Computed values

Compound; Space group; Case; Theory; Remark; Result; measured
Mg2Zn4S3Se3; Pm; -; hybrid DFT (HSE06); -; "calculated max. energy gap near EF 2.934 eV; calculated energy gap between occupied and unoccupied states 2.934 eV"; -
Ca4NBiSe; Cmcm, orthorhombic; Te incorporated on the Bi sublattice (Te(Bi)), 1 in 4; LAK; -; "calculated max. energy gap near EF 1.218 eV; calculated energy gap between occupied and unoccupied states 0.000 eV"; -
Ga2Al2PAs3; Cm, monoclinic; -; hybrid DFT (HSE06); -; "calculated max. energy gap near EF 1.996 eV; calculated energy gap between occupied and unoccupied states 1.996 eV"; -
ZnTa2N4; I41/amd, tetragonal; Li incorporated on the Zn sublattice (Li(Zn)), 1 in 4; hybrid DFT (HSE06); -; "calculated max. energy gap near EF 0.994 eV; calculated energy gap between occupied and unoccupied states 0.000 eV"; -
LuH2O2Cl; P21/m, monoclinic; -; hybrid DFT (HSE06); -; "calculated max. energy gap near EF 6.408 eV; calculated energy gap between occupied and unoccupied states 6.408 eV"; -
Mg3Zn3S4Se2; Cm, monoclinic; As incorporated on the Se sublattice (As(Se)) (next to 2 Mg and 2 Zn), 1 in 6; hybrid DFT (HSE06); -; "calculated max. energy gap near EF 1.376 eV; calculated energy gap between occupied and unoccupied states 1.363 eV; net spin magnetisation per cell 1 μB; maximum local spin moment 0.396 μB"; -
Al3B2As5; Cm; neutral B vacancy, 30-atom cell; TASK; -; "calculated max. energy gap near EF 1.257 eV; calculated energy gap between occupied and unoccupied states 0.000 eV"; -
Pb4Sn2Se3Te3; P1; neutral Cu interstitial, 24-atom cell; DFT (r2SCAN); -; "calculated max. energy gap near EF 0.298 eV; calculated energy gap between occupied and unoccupied states 0.000 eV"; -
stannite Cu2CdSnSe4; I-42m, tetragonal; -; HSE12s; doubtful; calculated max. energy gap near EF 0.831 eV; band gap = 0.96 eV (tetragonal)
LiTl2FeF6; Fm-3m, cubic; neutral vacant Fe site (Va(Fe)), 40-atom cell; hybrid DFT (HSE06); -; "calculated max. energy gap near EF 1.409 eV; calculated energy gap between occupied and unoccupied states 1.409 eV; net spin magnetisation per cell 14 μB; maximum local spin moment 4.252 μB"; -
BaCaZnSe3; Cmcm; Na substituting for Ca, 1 in 6; hybrid DFT (HSE06); -; "calculated max. energy gap near EF 2.792 eV; calculated energy gap between occupied and unoccupied states 0.000 eV"; -
WMo3SSe7; Pm; -; r2SCAN+SOC; -; "calculated max. energy gap near EF 0.989 eV; calculated energy gap between occupied and unoccupied states 0.989 eV"; -
Sr3SSe2; P-3m1, trigonal; neutral vacant S site (Va(S)), 24-atom cell; DFT-PBEsol; -; "calculated max. energy gap near EF 1.674 eV; calculated energy gap between occupied and unoccupied states 0.051 eV"; -
Y2ScAlO6; C2/m, monoclinic; P incorporated on the O sublattice (P(O)) (3-fold site), 1 in 36; hybrid DFT (HSE06); -; "calculated max. energy gap near EF 2.381 eV; calculated energy gap between occupied and unoccupied states 1.760 eV; net spin magnetisation per cell 1 μB; maximum local spin moment 0.397 μB"; -
beta-NiB4O7; -; -; BEEF-vdW; -; "calculated max. energy gap near EF 3.322 eV; calculated energy gap between occupied and unoccupied states 0.761 eV"; -
hexagonal GeSb4Te7; P-3m1, trigonal; -; hybrid DFT (HSE06); -; "calculated max. energy gap near EF 0.549 eV; calculated energy gap between occupied and unoccupied states 0.549 eV"; GeSb4Te7 (amorphous): optical gap = 0.5 eV (film, optical transmission)
HfSnGe2O8; C2/m; -; HSE12s; -; "calculated max. energy gap near EF 4.188 eV; calculated energy gap between occupied and unoccupied states 4.188 eV"; -
Ag2PbSnCl6; R3, rhombohedral; neutral vacant Ag site (Va(Ag)) (site 1 of 2), 30-atom cell; PBE0; -; "calculated max. energy gap near EF 2.317 eV; calculated energy gap between occupied and unoccupied states 1.444 eV; net spin magnetisation per cell 1 μB; maximum local spin moment 0.280 μB"; -
InGaAl2N4; P3m1, trigonal; C incorporated on the N sublattice (C(N)) (site 7 of 8), 1 in 24; BLYP; doubtful: the moment doesn't fit the electron count, so bands are partly filled on this k-mesh; "calculated max. energy gap near EF 0.462 eV; calculated energy gap between occupied and unoccupied states 0.000 eV"; -
bridgmanite (MgSiO3); -; Cu incorporated on the Mg sublattice (Cu(Mg)), 1 in 8; hybrid DFT (HSE06); -; "calculated max. energy gap near EF 3.937 eV; calculated energy gap between occupied and unoccupied states 3.352 eV; net spin magnetisation per cell 1 μB; maximum local spin moment 0.776 μB"; undoped MgSiO3 (enstatite, Pbca): band gap = 8.8 eV (300 K, normal-incidence specular reflectance)
C-type Y2O3; -; Se incorporated on the O sublattice (Se(O)), 1 in 24; HISS; doubtful: the cell isn't fully relaxed; "calculated max. energy gap near EF 4.935 eV; calculated energy gap between occupied and unoccupied states 4.935 eV"; undoped Y2O3 (Ia-3): band gap = 5.6 eV (approximate)
MgRhF6; R-3, rhombohedral; -; hybrid DFT (HSE06); doubtful; calculated max. energy gap near EF 2.179 eV; -
Y3In3TiS8; R-3m, rhombohedral; Se incorporated on the S sublattice (Se(S)) (5-fold site), 1 in 16; hybrid DFT (HSE06); -; "calculated max. energy gap near EF 0.503 eV; calculated energy gap between occupied and unoccupied states 0.503 eV"; -
RaCd2Sb2; P-3m1, trigonal; Ag incorporated on the Cd sublattice (Ag(Cd)), 1 in 12; hybrid DFT (HSE06); -; "calculated max. energy gap near EF 0.275 eV; calculated energy gap between occupied and unoccupied states 0.000 eV"; -